Calculated properties

ωB97M-V with measured sublimation enthalpies run on balanced reaction W(CH3)6(g) + 6 H2O2(g) ⟶ W(s) + 15 H2(g) + 6 CO2(g) (remark: this method missed its lab check) finished: ΔH_r at 298 K = -18.19 eV
CCSD(T) with measured sublimation enthalpies run on reaction Ni(acac)2(g) + 23 O3(g) → Ni(s) + 10 CO2(g) + 23 O2(g) + 7 H2O(g), acac: acetylacetonate finished: ΔH_r at 298 K = -86.22 eV
ωB97M-V with measured sublimation enthalpies run on reaction Ru(chd)(CO)3(g) + 2 O2(g) → Ru(s) + C6H6(g) + 3 CO2(g) + H2O(g), chd: 1,3-cyclohexadiene (remark: this method missed its lab check) finished: ΔH_r at 298 K = -10.11 eV
CCSD(T) with measured sublimation enthalpies run on reaction PtF6(g) + 3/2 (CH3)2NNH2(g) → Pt(s) + CH3NCH2(g) + HCN(g) + 1/2 N2(g) + 6 HF(g) finished: ΔH_r at 298 K = -10.61 eV
ωB97M-V with measured sublimation enthalpies and rev-vdW-DF2's formation energy of the solid run on reaction 5 MoO2Br2(g) + 8 SiHCl3(g) + 18 H2(g) → Mo5Si3(s) + 5 SiBr2(g) + 24 HCl(g) + 10 H2O(g) (remark: this method missed its lab check) finished: ΔH_r at 298 K = 9.92 eV
ωB97M-V with measured sublimation enthalpies and rev-vdW-DF2's formation energy of the solid run on reaction Ni(EtCp)2(g) + 4 AlH3(N(CH3)3)(g) → NiAl3(s) + Al(EtCp)(g) + EtCpH(g) + 4 N(CH3)3(g) + 11/2 H2(g), EtCpH: 1-ethylcyclopentadiene (remark: this method missed its lab check) finished: ΔH_r at 298 K = -1.14 eV
ωB97M-V with measured sublimation enthalpies and rev-vdW-DF2's formation energy of the solid run on the reaction 3/2 [RhCl(CO)2]2(g) + 8 SiH2I2(g) → Rh3Si4(s) + 4 SiI4(g) + 6 CO(g) + 13/2 H2(g) + 3 HCl(g) (remark: this method missed its lab check) finished: ΔH_r at 298 K = -3.53 eV
ωB97M-V with measured sublimation enthalpies and rev-vdW-DF2's formation energy of the solid run on reaction 5 ScCp3(g) + 3 SiCl4(g) + 27/2 H2(g) → Sc5Si3(s) + 15 CpH(g) + 12 HCl(g) (remark: this method missed its lab check) finished: ΔH_r at 298 K = 19.42 eV